Formula & Case & Functional & Remark & Isotropic ⁶⁹Ga hyperfine interaction A_iso [MHz] & ⁶⁹Ga principal hyperfine coupling (smallest in magnitude) [MHz] & ⁶⁹Ga hyperfine principal value (intermediate in magnitude) [MHz] & Largest-magnitude principal value of the ⁶⁹Ga hyperfine tensor [MHz] \\
\hline
a-InGaZnO4 & Ga atom (neighbours O at 1.84, 1.85, 1.88 and 1.89 Å; nearest metal Ga at 3.06 Å; 2.32 Å from the defect) at interstitial H (charge 0; as H on metal; nearest metals Zn at 2.0 Å, Ga at 2.3 Å, Ga at 2.5 Å, Zn at 2.6 Å and Zn at 2.7 Å) & r2SCAN & a learned potential made the glass; the structure isn't a minimum in HSE06; this method's Ga and In couplings were 30 to 70% too small in two measured radicals; the isotropic part lacks core polarization; this form is never the stable one in HSE06 & -64.3 & -62.8 & -64.4 & -65.7 \\
a-Ga2O3 & Ga atom (neighbours O at 1.87, 1.90, 1.92, 1.93 and 2.25 Å; nearest metal Ga at 3.01 Å; 3.04 Å from the defect) at interstitial H (charge 0; as H on metal; nearest metals Ga at 1.8 Å, Ga at 2.5 Å, Ga at 2.5 Å, Ga at 2.8 Å and Ga at 3.0 Å) & r2SCAN & a learned potential made the glass; this method's Ga and In couplings were 30 to 70% too small in two measured radicals; the isotropic part lacks core polarization; this form is never the stable one in HSE06 & -12.0 & -11.4 & -12.2 & -12.4 \\